Crystal	Symmetry	Case	Theory	Si-C bond length (most elongated bond of this type) under a tensile strain of 0% [Å]	Si-C bond length (most elongated bond of this type) under a tensile strain of 1% [Å]	Si-C bond length (most elongated bond of this type) under a tensile strain of 2.5% [Å]	Si-C bond length (most elongated bond of this type) under a tensile strain of 5% [Å]	Si-C bond length (most elongated bond of this type) under a tensile strain of 7.5% [Å]	Si-C bond length (most elongated bond of this type) under a tensile strain of 10% [Å]
SiC	P63mc	wurtzite structure, in tension along [2-1-10], other stresses relaxed	r2SCAN	1.882	1.891	1.903	1.926	1.951	1.977